Relaxed structures from a DFT study of interstitial C near the interface of SiO2 on the polar faces of 4H-SiC (model 3)

They can include metastable forms and reference structures, such as a clean host or a free molecule. Learned potentials proposed many of the starting structures, and made any amorphous part.

A periodic cell (C92H8O62Si119, charge +2), relaxed in r2SCAN:
281
Lattice="11.0972 0 0 -0.4268 11.089 0 -0.2774 0.1456 26.3739" pbc="T T T"
C 4.137 4.504 0.636
C 3.28 7.484 0.572
C 0.04 0.053 0.728
C 8.03 0.788 0.654
C 5.031 1.528 0.686
C 1.967 2.182 0.728
C 10.134 3.012 0.709
C 7.133 3.762 0.666
C 1.163 5.223 0.734
C 6.32 6.71 0.749
C 5.507 9.645 0.656
C 9.303 5.966 0.776
C 0.336 8.173 0.772
C 8.513 8.986 0.806
C 2.419 10.415 0.815
Si 3.723 2.756 1.236
Si 9.769 1.265 1.258
Si 6.739 2.028 1.301
Si 0.726 3.503 1.322
Si 8.85 4.244 1.304
Si 5.862 4.988 1.311
Si 2.869 5.745 1.27
Si 8.035 7.206 1.33
Si 5.018 7.942 1.288
Si 4.192 10.888 1.269
Si -0.102 6.457 1.355
Si 2.03 8.657 1.357
Si 10.231 9.447 1.393
Si 7.173 10.186 1.355
Si 1.62 0.545 1.607
C 9.736 1.277 3.182
C 6.733 2.022 3.187
C 3.728 2.762 3.157
C 0.755 3.499 3.212
C 8.862 4.238 3.199
C 5.871 4.984 3.192
C 2.891 5.736 3.174
C -0.089 6.462 3.237
C 8.025 7.219 3.216
C 5.016 7.943 3.183
C 2.047 8.67 3.243
C 7.17 10.164 3.225
C 4.175 10.89 3.183
C 10.184 9.428 3.268
C 1.621 0.545 3.394
Si 6.306 0.301 3.836
Si 8.445 2.512 3.824
Si 5.445 3.259 3.812
Si 2.465 4.005 3.82
Si 10.57 4.74 3.848
Si 7.586 5.479 3.83
Si 4.591 6.22 3.825
Si 6.729 8.435 3.837
Si 3.75 9.172 3.848
Si 3.35 1.05 3.875
Si 0.315 1.796 3.894
Si 1.616 6.949 3.863
Si 9.732 7.7 3.869
Si 0.773 9.889 3.934
Si 8.883 10.656 3.859
C 6.311 0.296 5.728
C 8.448 2.515 5.722
C 5.453 3.259 5.709
C 2.473 4.004 5.722
C 10.584 4.743 5.741
C 7.591 5.479 5.724
C 4.598 6.22 5.72
C 6.732 8.43 5.73
C 3.75 9.176 5.743
C 3.339 1.048 5.759
C 0.332 1.791 5.772
C 1.621 6.955 5.753
C 9.731 7.699 5.758
C 0.772 9.904 5.806
C 8.88 10.65 5.751
Si 6.736 2.024 6.34
Si 8.878 4.246 6.349
Si 5.879 4.987 6.341
Si 1.623 0.555 6.397
Si 9.726 1.287 6.374
Si 3.753 2.775 6.36
Si 0.771 3.516 6.377
Si 2.9 5.724 6.368
Si -0.083 6.468 6.382
Si 8.021 7.204 6.361
Si 5.026 7.939 6.363
Si 2.054 8.672 6.402
Si 10.156 9.418 6.405
Si 7.169 10.151 6.361
Si 4.183 10.896 6.373
C 9.73 1.286 8.249
C 6.734 2.025 8.22
C 3.745 2.778 8.24
C 8.886 4.255 8.229
C 5.875 4.992 8.226
C 8.026 7.209 8.244
C 7.171 10.146 8.247
C 1.618 0.559 8.29
C 0.775 3.519 8.266
C 2.895 5.73 8.258
C -0.078 6.48 8.272
C 5.022 7.94 8.251
C 2.047 8.68 8.29
C 10.157 9.425 8.295
C 4.175 10.898 8.253
Si 7.171 3.759 8.827
Si -0.093 0.061 8.927
Si 8.023 0.787 8.854
Si 5.017 1.542 8.861
Si 2.055 2.286 8.915
Si 10.162 3.008 8.87
Si 4.167 4.492 8.882
Si 1.194 5.243 8.909
Si 9.313 5.986 8.879
Si 6.323 6.718 8.863
Si 3.32 7.443 8.917
Si 0.344 8.2 8.943
Si 8.457 8.92 8.917
Si 5.46 9.664 8.875
Si 2.472 10.405 8.911
C 8.018 0.78 10.725
C 5.008 1.547 10.742
C 10.163 3.002 10.748
C 7.176 3.767 10.688
C 6.33 6.726 10.741
C -0.1 0.072 10.838
C 2.059 2.293 10.823
C 4.159 4.496 10.774
C 1.188 5.248 10.809
C 9.33 5.996 10.766
C 3.311 7.441 10.826
C 8.468 8.915 10.832
C 5.457 9.665 10.757
C 2.469 10.41 10.805
C 0.348 8.217 10.863
Si 6.734 2.036 11.27
Si 8.892 4.259 11.306
Si 5.887 4.996 11.3
Si 1.622 0.564 11.438
Si 9.68 1.304 11.421
Si 0.753 3.523 11.412
Si 8.032 7.172 11.441
Si 5.036 7.939 11.378
Si 7.167 10.153 11.383
Si 4.184 10.908 11.379
Si 3.773 2.787 11.465
Si 2.884 5.709 11.469
Si -0.074 6.488 11.467
Si 2.06 8.703 11.492
Si 10.161 9.447 11.517
C 6.732 2.021 13.077
C 8.923 4.272 13.128
C 5.872 5.003 13.116
C 5.042 7.917 13.247
C 1.628 0.591 13.32
C 9.631 1.317 13.345
C 0.728 3.524 13.294
C 7.157 10.134 13.258
C 4.207 10.909 13.258
C 2.885 5.685 13.427
C -0.046 6.498 13.392
C 8.036 7.13 13.377
C 2.092 8.728 13.435
C 3.809 2.79 13.454
C 10.168 9.473 13.483
Si 6.339 0.361 13.757
Si 0.263 1.796 13.834
Si 8.299 2.672 13.847
Si 4.65 6.177 13.82
Si 6.749 8.384 13.848
Si 3.377 1.032 13.926
Si 5.662 3.317 13.883
Si 10.532 4.766 13.883
Si 7.551 5.284 13.88
Si 3.862 9.195 13.938
Si 2.407 3.922 14.044
Si 1.673 6.996 14.042
Si 9.73 7.697 14.027
Si 8.796 10.683 13.994
Si 0.82 10 14.074
C 7.18 3.743 15.1
O 6.469 0.611 15.373
O 4.899 6.066 15.431
O 0.147 1.81 15.45
O 10.239 4.81 15.517
H 9.72 7.662 15.512
O 6.69 8.337 15.48
O 3.443 0.83 15.555
O 4.214 9.247 15.57
O 8.481 10.725 15.633
O 2.066 3.631 15.684
O 1.825 7.133 15.692
O 1.034 10.233 15.727
H 7.214 3.729 16.183
Si 7.135 11.165 16.434
Si 1.043 2.613 16.516
Si 5.53 8.882 16.473
Si 2.419 0.148 16.608
Si 4.791 6.219 17.006
Si 10.551 4.807 17.096
Si 1.936 6.64 17.227
O 6.299 10.053 17.285
O 1.763 1.447 17.364
O 7.928 1.253 17.469
O -0.011 3.338 17.504
O 0.682 5.726 17.518
O 3.312 5.811 17.481
O 5.117 7.715 17.507
O 5.895 5.223 17.666
O 2.696 10.517 17.873
O 9.354 5.386 18.027
O 1.877 7.712 18.437
Si 7.58 1.661 18.962
O 6.982 3.183 18.959
O 4.345 3.687 18.959
Si 5.987 4.394 19
O 10.525 7.471 19.439
Si 9.641 6.112 19.466
Si 2.489 10.328 19.461
C 3.547 3.055 19.59
O 6.454 0.73 19.682
Si 0.922 8.021 19.721
O 8.933 1.658 19.831
O 1.068 9.635 19.825
O 3.769 9.446 19.913
O 8.183 6.528 20.019
O 2.88 0.625 20.344
O 5.947 5.237 20.343
O 10.407 5.003 20.384
O 5.952 7.892 20.461
Si 6.794 6.571 20.817
Si 4.762 8.84 21.027
Si 3.527 1.876 21.091
O 1.414 7.436 21.158
Si 6.223 0.564 21.295
Si 8.988 1.669 21.443
O 4.966 1.523 21.697
O 5.479 10.131 21.722
Si 10.282 4.438 21.893
O 10.092 0.639 21.991
O 7.537 1.171 21.999
O 9.311 3.154 21.951
O 3.888 7.917 22.016
O 2.728 2.793 22.115
O 2.785 5.5 22.142
Si 2.513 7.109 22.301
O 7.055 6.419 22.395
O 0.588 4.102 22.604
O 9.573 5.592 22.74
Si 2.178 4.161 22.826
O 8.753 9.612 23.247
Si 9.503 11.037 23.439
Si 8.211 6.012 23.451
O 2.053 7.507 23.836
O -0.117 11.028 24.092
O 8.651 7.273 24.332
O 9.023 0.812 24.448
O 2.619 4.203 24.382
Si 8.056 8.743 24.422
O 7.708 4.918 24.488
O 6.449 8.628 24.502
O 7.157 2.429 24.643
O 5.231 4.061 24.617
O 5.942 11.11 24.648
O 3.958 9.094 24.652
O 4.12 6.382 24.762
Si 3.191 7.703 25.037
Si 7.587 0.986 25.176
Si 6.73 3.858 25.192
Si 3.92 4.816 25.166
Si 5.376 9.675 25.174
Si 0.821 0.388 25.549
O 1.382 1.959 25.693
O 8.54 9.449 25.783
O 1.759 10.558 25.771
H 4.758 1.659 25.962
H 9.89 3.182 25.984
H 0.839 5.367 26.009
H 6.063 6.847 26.028
H 0.054 8.328 26.047
H 9.065 6.129 26.062

A periodic cell (C92H8O62Si119), relaxed in r2SCAN:
281
Lattice="11.0972 0 0 -0.4268 11.089 0 -0.2774 0.1456 26.3739" pbc="T T T"
C 4.125 4.488 0.582
C 3.27 7.48 0.58
C 0.036 0.049 0.741
C 8.032 0.782 0.664
C 5.03 1.521 0.688
C 1.957 2.18 0.742
C 10.129 3.008 0.722
C 7.141 3.759 0.672
C 1.153 5.217 0.733
C 5.508 9.639 0.667
C 9.297 5.965 0.789
C 6.311 6.704 0.75
C 0.332 8.17 0.783
C 8.508 8.976 0.812
C 2.415 10.407 0.834
Si 3.716 2.748 1.22
Si 2.867 5.733 1.248
Si 9.77 1.26 1.266
Si 6.739 2.023 1.3
Si 0.725 3.494 1.326
Si 8.85 4.239 1.317
Si 5.85 4.975 1.29
Si 8.027 7.2 1.337
Si 5.01 7.936 1.29
Si 4.189 10.88 1.272
Si -0.105 6.453 1.359
Si 2.028 8.654 1.365
Si 10.227 9.443 1.397
Si 7.172 10.179 1.36
Si 1.624 0.541 1.612
C 9.727 1.274 3.194
C 6.725 2.019 3.191
C 3.721 2.759 3.154
C 0.745 3.497 3.221
C 8.854 4.235 3.211
C 5.857 4.977 3.184
C 2.884 5.727 3.166
C -0.099 6.458 3.244
C 8.013 7.215 3.224
C 5.007 7.939 3.189
C 7.163 10.161 3.233
C 4.168 10.887 3.19
C 2.037 8.665 3.253
C 10.174 9.424 3.276
C 1.612 0.542 3.402
Si 6.299 0.297 3.841
Si 8.437 2.507 3.831
Si 5.435 3.254 3.811
Si 2.457 3.999 3.818
Si 7.574 5.473 3.829
Si 4.582 6.213 3.821
Si 6.721 8.431 3.841
Si 3.342 1.047 3.877
Si 0.309 1.792 3.899
Si 10.564 4.735 3.854
Si 1.61 6.941 3.861
Si 9.724 7.695 3.871
Si 3.741 9.168 3.852
Si 0.765 9.885 3.937
Si 8.876 10.652 3.866
C 6.298 0.296 5.738
C 8.433 2.512 5.732
C 5.439 3.256 5.716
C 2.46 4 5.726
C 10.57 4.739 5.75
C 7.575 5.476 5.728
C 4.585 6.218 5.722
C 6.719 8.431 5.737
C 3.738 9.176 5.75
C 3.326 1.046 5.767
C 0.317 1.788 5.782
C 1.61 6.951 5.756
C 9.717 7.696 5.763
C 0.757 9.903 5.812
C 8.865 10.649 5.761
Si 5.863 4.985 6.344
Si 1.608 0.555 6.402
Si 9.709 1.286 6.382
Si 6.72 2.023 6.35
Si 3.739 2.774 6.367
Si 0.755 3.514 6.381
Si 8.861 4.244 6.353
Si 2.885 5.721 6.369
Si -0.098 6.466 6.382
Si 8.005 7.202 6.362
Si 5.013 7.939 6.366
Si 2.039 8.672 6.401
Si 10.139 9.418 6.407
Si 7.153 10.152 6.37
Si 4.169 10.896 6.38
C 6.717 2.021 8.238
C 8.867 4.251 8.237
C 5.858 4.989 8.232
C 8.009 7.208 8.246
C 1.601 0.558 8.3
C 9.712 1.285 8.26
C 3.729 2.774 8.253
C 0.757 3.515 8.273
C 2.88 5.726 8.261
C -0.094 6.479 8.273
C 5.009 7.941 8.257
C 2.033 8.681 8.29
C 10.139 9.426 8.299
C 7.152 10.148 8.264
C 4.159 10.898 8.266
Si 7.149 3.757 8.835
Si 10.983 0.065 8.932
Si 8.008 0.789 8.875
Si 4.999 1.541 8.881
Si 2.036 2.287 8.925
Si 10.142 3.006 8.877
Si 4.149 4.491 8.887
Si 1.176 5.241 8.908
Si 9.293 5.985 8.875
Si 6.304 6.717 8.866
Si 3.305 7.444 8.911
Si 0.326 8.203 8.934
Si 8.436 8.921 8.919
Si 5.439 9.667 8.892
Si 2.456 10.407 8.917
C 7.15 3.761 10.699
C 6.31 6.723 10.745
C 10.976 0.076 10.847
C 8.005 0.783 10.758
C 4.986 1.544 10.773
C 2.035 2.295 10.841
C 10.14 3 10.76
C 4.138 4.493 10.783
C 1.169 5.246 10.808
C 9.309 5.992 10.759
C 3.297 7.443 10.815
C 0.33 8.224 10.848
C 8.444 8.914 10.833
C 5.432 9.668 10.784
C 2.452 10.412 10.813
Si 6.716 2.032 11.301
Si 8.867 4.255 11.304
Si 5.866 4.993 11.309
Si 1.602 0.559 11.444
Si 0.725 3.523 11.425
Si -0.092 6.495 11.441
Si 8.015 7.168 11.436
Si 5.017 7.93 11.388
Si 7.148 10.15 11.4
Si 4.155 10.908 11.42
Si 9.673 1.308 11.459
Si 3.749 2.787 11.486
Si 2.868 5.718 11.456
Si 2.046 8.699 11.478
Si 10.139 9.446 11.505
C 6.709 2.014 13.114
C 8.885 4.269 13.121
C 5.847 5.001 13.126
C 1.603 0.574 13.32
C 0.688 3.536 13.319
C -0.067 6.518 13.342
C 5.024 7.901 13.26
C 7.133 10.13 13.275
C 4.164 10.914 13.327
C 9.635 1.327 13.427
C 2.865 5.713 13.394
C 8.019 7.126 13.366
C 2.078 8.719 13.411
C 3.768 2.803 13.496
C 10.141 9.473 13.459
Si 6.313 0.351 13.797
Si 0.288 1.793 13.9
Si 8.278 2.679 13.882
Si 5.64 3.322 13.912
Si 10.481 4.814 13.858
Si 7.527 5.285 13.884
Si 4.625 6.161 13.855
Si 6.733 8.368 13.853
Si 3.313 1.048 13.984
Si 2.374 3.995 14.02
Si 1.639 7 14.018
Si 9.711 7.702 14.004
Si 3.845 9.168 13.962
Si 0.795 9.966 14.034
Si 8.774 10.672 14.016
C 7.161 3.76 15.12
O 6.44 0.565 15.414
O 10.076 5.086 15.444
O 0.449 1.766 15.526
O 4.828 5.955 15.467
H 9.716 7.709 15.485
O 6.68 8.259 15.478
O 3.217 0.927 15.644
O 4.206 9.145 15.593
O 8.451 10.658 15.65
O 1.991 3.928 15.654
O 1.739 7.138 15.664
O 1.01 10.083 15.7
H 7.168 3.761 16.206
Si 1.016 2.919 16.531
Si 5.522 8.748 16.505
Si 7.105 11.094 16.471
Si 1.945 11.038 16.626
Si 10.356 5.004 17.031
Si 4.704 6.04 17.07
O 10.721 3.452 17.229
Si 1.842 6.673 17.215
O 6.28 9.949 17.292
O 7.932 1.189 17.469
O 0.59 5.748 17.507
O 3.177 5.828 17.492
O 5.184 7.531 17.512
O 2.905 10.346 17.727
O 5.544 4.868 17.773
O 1.593 0.835 17.872
O 9.248 5.675 17.997
C 1.634 2.127 18.113
O 1.805 7.786 18.383
Si 7.639 1.673 18.961
O 7.093 3.193 18.983
Si 5.765 4.099 19.178
Si 2.701 10.443 19.358
Si 9.628 6.316 19.466
O 10.526 7.678 19.452
O 4.516 3.154 19.574
O 6.56 0.697 19.692
Si 0.954 8.191 19.711
O 9.035 1.603 19.779
O 1.264 9.786 19.801
O 3.918 9.491 19.862
O 3.273 0.822 20.029
O 8.212 6.7 20.11
O 6.01 5.209 20.324
O 10.419 5.158 20.3
O 5.935 7.856 20.594
Si 3.894 2.161 20.707
Si 6.794 6.52 20.844
Si 4.816 8.919 21.066
O 1.397 7.579 21.155
Si 6.303 0.627 21.307
Si 9.094 1.683 21.387
O 5.088 1.618 21.675
O 2.933 3.02 21.682
O 9.466 3.179 21.825
Si 10.394 4.496 21.779
O 5.568 10.19 21.756
O 10.153 0.638 22.005
O 7.646 1.23 21.985
O 2.869 5.685 22.078
O 3.832 8.142 22.077
Si 2.504 7.253 22.294
O 0.74 4.17 22.398
O 7.095 6.287 22.421
Si 2.347 4.231 22.572
O 9.68 5.573 22.735
O 8.736 9.622 23.254
Si 8.299 5.955 23.437
Si 9.503 11.04 23.442
O 2.018 7.574 23.848
O -0.127 10.995 24.118
O 2.765 4.148 24.158
O 8.673 7.256 24.303
Si 8.058 8.718 24.415
O 9.035 0.824 24.46
O 7.881 4.846 24.513
O 6.45 8.595 24.515
O 5.338 4.19 24.591
O 7.116 2.406 24.663
O 3.956 9.108 24.685
O 5.971 11.082 24.656
O 4.076 6.405 24.751
Si 3.163 7.726 25.042
Si 3.941 4.817 25.08
Si 7.595 0.977 25.183
Si 6.796 3.871 25.192
Si 5.387 9.659 25.184
Si 0.822 0.385 25.558
O 1.359 1.962 25.695
O 8.539 9.421 25.784
O 1.748 10.544 25.784
H 4.763 1.649 25.963
H 9.882 3.181 25.997
H 0.818 5.356 26.008
H 6.052 6.85 26.029
H 9.053 6.124 26.074
H 0.053 8.328 26.059

A periodic cell (C92H8O62Si119, charge +1, net moment 1 μB), relaxed in r2SCAN:
281
Lattice="11.0972 0 0 -0.4268 11.089 0 -0.2774 0.1456 26.3739" pbc="T T T"
C 4.129 4.49 0.59
C 3.272 7.481 0.575
C 0.04 0.047 0.739
C 8.036 0.781 0.659
C 5.032 1.52 0.686
C 1.96 2.178 0.74
C 10.13 3.006 0.72
C 7.141 3.758 0.668
C 1.154 5.215 0.732
C 6.313 6.703 0.749
C 5.512 9.639 0.663
C 9.298 5.961 0.788
C 0.332 8.167 0.782
C 8.51 8.978 0.811
C 2.417 10.404 0.833
Si 3.718 2.746 1.218
Si 2.867 5.733 1.247
Si 9.773 1.257 1.263
Si 6.74 2.021 1.294
Si 0.726 3.492 1.322
Si 8.851 4.236 1.314
Si 5.853 4.974 1.292
Si 8.029 7.198 1.332
Si 5.012 7.935 1.286
Si 4.191 10.878 1.267
Si -0.105 6.45 1.357
Si 2.028 8.652 1.362
Si 10.229 9.441 1.395
Si 7.175 10.179 1.357
Si 1.626 0.539 1.609
C 9.726 1.27 3.192
C 6.725 2.015 3.189
C 3.721 2.754 3.154
C 0.744 3.492 3.219
C 8.852 4.23 3.211
C 5.857 4.973 3.186
C 2.882 5.723 3.166
C -0.1 6.452 3.244
C 8.013 7.21 3.222
C 5.007 7.934 3.187
C 7.162 10.157 3.232
C 4.167 10.882 3.188
C 2.036 8.659 3.252
C 10.173 9.419 3.276
C 1.611 0.537 3.401
Si 6.298 0.292 3.836
Si 8.436 2.502 3.827
Si 5.434 3.248 3.807
Si 2.455 3.993 3.813
Si 10.562 4.728 3.85
Si 7.573 5.468 3.827
Si 4.58 6.208 3.817
Si 6.72 8.426 3.836
Si 3.74 9.162 3.846
Si 3.341 1.041 3.872
Si 0.307 1.786 3.894
Si 1.607 6.936 3.858
Si 9.722 7.689 3.868
Si 0.763 9.88 3.932
Si 8.875 10.647 3.861
C 6.296 0.288 5.736
C 8.43 2.505 5.733
C 5.437 3.248 5.715
C 2.455 3.991 5.724
C 10.565 4.73 5.75
C 7.572 5.468 5.73
C 4.58 6.209 5.721
C 6.716 8.422 5.736
C 3.735 9.166 5.748
C 3.323 1.038 5.764
C 0.313 1.78 5.78
C 1.604 6.941 5.756
C 9.713 7.688 5.765
C 0.754 9.894 5.81
C 8.862 10.642 5.759
Si 6.718 2.015 6.343
Si 5.859 4.977 6.34
Si 1.603 0.547 6.393
Si 9.706 1.278 6.377
Si 3.734 2.765 6.358
Si 0.75 3.505 6.376
Si 8.857 4.236 6.352
Si 2.88 5.71 6.361
Si -0.103 6.455 6.378
Si 8 7.193 6.36
Si 5.009 7.929 6.357
Si 2.034 8.661 6.393
Si 10.135 9.409 6.4
Si 7.15 10.143 6.363
Si 4.166 10.887 6.37
C 6.713 2.011 8.235
C 3.723 2.763 8.249
C 8.861 4.24 8.244
C 5.853 4.979 8.236
C 1.593 0.547 8.295
C 9.707 1.274 8.261
C 0.75 3.503 8.275
C 2.871 5.711 8.259
C -0.103 6.464 8.276
C 8.001 7.196 8.253
C 5.003 7.927 8.253
C 2.025 8.666 8.287
C 10.132 9.415 8.298
C 7.149 10.136 8.262
C 4.155 10.885 8.26
Si 7.143 3.746 8.833
Si 10.977 0.052 8.926
Si 8.002 0.778 8.867
Si 4.995 1.531 8.864
Si 2.028 2.275 8.915
Si 10.136 2.995 8.878
Si 4.143 4.479 8.878
Si 1.167 5.227 8.906
Si 9.284 5.973 8.879
Si 6.297 6.706 8.866
Si 3.299 7.426 8.895
Si 0.314 8.188 8.923
Si 8.432 8.908 8.915
Si 5.435 9.651 8.874
Si 2.447 10.395 8.896
C 7.14 3.75 10.703
C 7.997 0.77 10.755
C 4.982 1.533 10.758
C 2.027 2.279 10.839
C 10.131 2.986 10.769
C 4.132 4.479 10.78
C 1.156 5.227 10.817
C 9.292 5.981 10.776
C 6.298 6.712 10.761
C 3.288 7.418 10.804
C 0.312 8.202 10.844
C 8.438 8.899 10.842
C 5.429 9.647 10.771
C 2.442 10.396 10.794
C 10.968 0.059 10.851
Si 6.709 2.02 11.291
Si 8.855 4.24 11.309
Si 5.855 4.979 11.313
Si 1.594 0.544 11.431
Si 0.717 3.502 11.43
Si -0.107 6.474 11.446
Si 4.998 7.917 11.373
Si 2.031 8.673 11.424
Si 7.144 10.137 11.386
Si 4.154 10.892 11.365
Si 9.664 1.292 11.457
Si 3.743 2.773 11.465
Si 2.858 5.692 11.451
Si 8 7.16 11.452
Si 10.132 9.431 11.507
C 6.701 2 13.11
C 8.871 4.255 13.13
C 5.833 4.991 13.137
C 1.604 0.554 13.321
C 0.681 3.504 13.337
C 4.987 7.892 13.284
C 2.056 8.679 13.341
C 7.126 10.118 13.266
C 4.167 10.894 13.266
C 9.622 1.305 13.434
C 2.853 5.674 13.406
C -0.085 6.492 13.362
C 7.986 7.126 13.417
C 3.769 2.786 13.472
C 10.139 9.455 13.489
Si 6.312 0.337 13.77
Si 3.782 9.171 13.826
Si 3.332 1.038 13.92
Si 0.276 1.759 13.914
Si 8.268 2.662 13.885
Si 5.63 3.304 13.908
Si 10.471 4.778 13.87
Si 7.511 5.267 13.901
Si 4.604 6.134 13.87
Si 6.693 8.384 13.854
Si 2.37 3.944 14.034
Si 1.632 6.968 13.999
Si 9.7 7.683 14.031
Si 0.815 9.933 14.004
Si 8.761 10.655 14.029
C 7.141 3.735 15.128
O 6.393 0.518 15.399
O 0.395 1.697 15.549
O 10.071 4.986 15.466
O 4.818 5.974 15.49
H 9.714 7.676 15.515
O 6.471 8.377 15.477
O 3.397 0.818 15.569
O 1.803 7.149 15.638
O 1.264 9.949 15.636
O 2.038 3.775 15.683
O 3.941 9.376 15.71
O 8.401 10.632 15.665
H 7.147 3.733 16.213
Si 2.654 10.488 16.269
Si 1.027 2.798 16.546
Si 7.069 11.114 16.479
Si 5.416 8.837 16.586
Si 10.376 4.978 17.049
Si 4.65 6.049 17.088
Si 1.836 6.704 17.199
O -0.244 3.464 17.322
O 6.188 10.019 17.351
O 7.895 1.216 17.461
O 0.546 5.844 17.467
O 3.127 5.793 17.497
O 5.003 7.6 17.507
O 5.536 4.944 17.827
O 2.821 10.601 17.827
O 9.255 5.622 18.018
C 1.727 2.036 18.123
O 1.834 7.859 18.331
O 1.073 1.21 18.66
Si 7.634 1.706 18.966
O 7.098 3.231 18.965
Si 5.783 4.14 19.217
O 10.561 7.677 19.416
Si 9.651 6.32 19.463
Si 2.694 10.512 19.458
O 4.544 3.191 19.642
O 6.549 0.748 19.71
Si 0.979 8.209 19.692
O 9.037 1.619 19.764
O 3.932 9.537 19.844
O 1.277 9.806 19.835
O 8.24 6.738 20.098
O 3.292 0.867 20.151
O 10.448 5.177 20.309
O 6.055 5.238 20.361
O 5.952 7.891 20.543
Si 3.954 2.204 20.8
Si 6.826 6.571 20.846
O 1.441 7.567 21.112
Si 4.836 8.944 21.05
Si 6.336 0.65 21.333
Si 9.131 1.682 21.375
O 5.15 1.661 21.75
O 2.951 3.043 21.735
O 5.58 10.211 21.749
O 9.503 3.179 21.806
Si 10.404 4.512 21.789
O 10.185 0.633 21.99
O 7.693 1.226 21.989
O 3.853 8.156 22.047
O 2.897 5.695 22.085
Si 2.53 7.264 22.281
O 0.751 4.2 22.407
O 7.117 6.381 22.425
Si 2.352 4.262 22.61
O 9.666 5.577 22.733
O 8.745 9.626 23.248
Si 8.299 5.985 23.448
Si 9.518 11.042 23.435
O 2.038 7.589 23.827
O -0.115 10.993 24.113
O 2.745 4.178 24.193
O 8.702 7.27 24.324
O 9.049 0.83 24.45
Si 8.072 8.729 24.419
O 7.847 4.872 24.5
O 6.464 8.598 24.514
O 5.323 4.17 24.592
O 5.984 11.085 24.648
O 7.137 2.414 24.656
O 3.97 9.111 24.675
O 4.089 6.411 24.752
Si 3.174 7.733 25.038
Si 3.945 4.826 25.098
Si 7.609 0.981 25.177
Si 6.789 3.872 25.188
Si 5.399 9.662 25.18
Si 0.828 0.381 25.557
O 1.366 1.957 25.694
O 8.542 9.44 25.786
O 1.752 10.538 25.783
H 4.763 1.647 25.96
H 9.883 3.177 25.995
H 0.819 5.355 26.007
H 6.055 6.847 26.028
H 9.056 6.119 26.074
H 0.052 8.324 26.058
